First-principles data

Within r2SCAN+rVV10, a Ti atom (bonded to 4 I, and to Co and 3 Si of the surface) of intact adsorbed TiI4 on adsorbate-free CoSi$_2$(111) cut to expose an intact Si-Co-Si sandwich layer (coverage = 0.91/nm2) (remark: partly dissociated, with a bond stretched by over 18%; at best metastable, as a reacted form is lower) is found to have a shortest bond length Ti-I of 2.60 Å, a longest bond length Ti-I of 3.11 Å, a bond length Ti-Co (to the surface) of 2.39 Å, a shortest bond length Ti-Si (to the surface) of 2.81 Å, a longest bond length Ti-Si (to the surface) of 3.05 Å and a height above the adsorbate-free surface's top heavy atom of 1.9 Å.